First-principles data

W₂SeTe₃ (P3m1, No. 156) was studied in PBE+D3(BJ), where its elastic constant C33 equals 71.03 GPa, its elastic constant C44 equals 28.81 GPa and its Poisson's ratio (Hill) equals 0.172.
Mg₂TeS (P4/mmm, No. 123) was studied in PBEsol, where its elastic constant C33 equals 127.9 GPa, its elastic constant C44 equals 36.25 GPa, its Poisson's ratio (Hill) equals 0.221, its polycrystalline P-wave velocity equals 5.447 km s⁻¹, its transverse wave speed cT in a polycrystalline solid equals 3.259 km s⁻¹ and its Debye temperature from elastic constants equals 381.4 K.
Al₃PAs₂ (I4̄m2, No. 119) (on the lattice of Ga3PAs2) was studied in r2SCAN+rVV10, where its elastic constant C33 equals 127.0 GPa, its elastic constant C44 equals 61.74 GPa, its Poisson's ratio (Hill) equals 0.269, its polycrystalline P-wave velocity equals 6.680 km s⁻¹, its transverse wave speed cT in a polycrystalline solid equals 3.755 km s⁻¹ and its Debye temperature from elastic constants equals 446.0 K.
Within PBEsol, Al₃PAsSb (P3m1, No. 156) is found to have an elastic constant C33 of 135.0 GPa, an elastic constant C44 of 31.44 GPa, a Poisson's ratio (Hill) of 0.273, a hardness (Vickers, empirical estimate) of 5.485 GPa, a polycrystalline P-wave velocity of 5.720 km s⁻¹ and a transverse wave speed cT in a polycrystalline solid of 3.199 km s⁻¹.
rhombohedral Bi2Se3 (R-3m) was studied in PBE+D3(BJ), where its elastic constant C33 equals 44.21 GPa and its elastic constant C44 equals 27.92 GPa.
Cd₂ZnS₃ (P3m1, No. 156) was studied in PBE, where its elastic constant C33 equals 105.8 GPa, its elastic constant C44 equals 17.48 GPa, its Poisson's ratio (Hill) equals 0.341, its polycrystalline P-wave velocity equals 4.354 km s⁻¹, its transverse wave speed cT in a polycrystalline solid equals 2.137 km s⁻¹ and its Debye temperature from elastic constants equals 247.4 K.
Within PBE, aluminium chloride (R3̄c, No. 167) is found to have an elastic constant C33 of 98.50 GPa and an elastic constant C44 of 37.88 GPa.
Within PBEsol, AlBNAs (R3m) is found to have an elastic constant C33 of 349.3 GPa and an elastic constant C44 of 70.64 GPa.
Within PBEsol, SiGe (R3̄m, No. 166) (on the lattice of SiSn) is found to have an elastic constant C33 of 64.47 GPa, an elastic constant C44 of 35.40 GPa, a Poisson's ratio (Hill) of -0.051, a polycrystalline P-wave velocity of 4.802 km s⁻¹, a transverse wave speed cT in a polycrystalline solid of 3.478 km s⁻¹ and a Debye temperature from elastic constants of 374.3 K.
chalcopyrite magnesium germanium arsenide was studied in PBEsol, where its elastic constant C33 equals 67.74 GPa, its elastic constant C44 equals 36.17 GPa, its Poisson's ratio (Hill) equals 0.311, its polycrystalline P-wave velocity equals 4.669 km s⁻¹, its transverse wave speed cT in a polycrystalline solid equals 2.443 km s⁻¹ and its Debye temperature from elastic constants equals 279.5 K.
Al₂BAs₃ (P3m1, No. 156) was studied in PBE, where its elastic constant C33 equals 182.7 GPa, its elastic constant C44 equals 41.41 GPa, its Poisson's ratio (Hill) equals 0.245, its hardness (Vickers, empirical estimate) equals 7.074 GPa, its polycrystalline P-wave velocity equals 5.942 km s⁻¹ and its transverse wave speed cT in a polycrystalline solid equals 3.453 km s⁻¹.
Pb₂CGe (P4̄m2, No. 115) was studied in optB88-vdW, where its elastic constant C33 equals 56.51 GPa, its elastic constant C44 equals 24.42 GPa, its Poisson's ratio (Hill) equals 0.322, its polycrystalline P-wave velocity equals 3.014 km s⁻¹, its transverse wave speed cT in a polycrystalline solid equals 1.545 km s⁻¹ and its Debye temperature from elastic constants equals 172.4 K.